Computed values

## monoclinic HfO$_{2}$ (space group P2$_{1}$/c), Zr$_{Hf}$-Cu$_{i}$ complex, charge +1, atom: O with 1 Cu at 1.97 Å, 2 Hf at 2.14 to 2.16 Å and 1 Zr at 2.15 Å, 2.0 Å from the defect
r2SCAN results
net Bader charge on O in the ground state: -1.30 e
O Bader charge variation ΔQ with respect to the perfect lattice: 0.00 e